Computed values

MgNiO2 (space group R-3m, rhombohedral) by PBE0 => calculated widest gap near the Fermi level 5.566 eV, calculated gap between filled and empty levels 5.566 eV, largest spin moment on one atom 1.698 μB